DFT results

baddeleyite-type hafnium oxide, N-H pair (N_i–H_i), spin magnetic moments of 1 and 0 μB in charge states +1 and 0, respectively, metastable in charge state +1 / hybrid DFT (HSE06) (remark: one charge is never the lowest (negative U); such barriers missed their lab check, and real ones can be far lower) / height of the crossing point above the initial-state minimum in the configuration coordinate diagram, electron capture at q = +1 2.26 eV / Marcus electron-capture barrier, q = +1 1.20 eV